When one F atom replacing one O atom in a-InGaZnO4 at a reduced density of 5.53 g/cm³ (O site, original bond lengths 1.83 Å (Ga), 1.98 Å (Zn), 2.16 Å (In), 2.49 Å (Zn)) is calculated with HISS (remark: a learned potential made the glass; not checked against measurements; one site in one model), the Fermi level, counted upwards from the conduction band minimum, at which the ion takes two electrons and parts into a neutral O vacancy and a distant ion (charge +1) is 0.36 eV.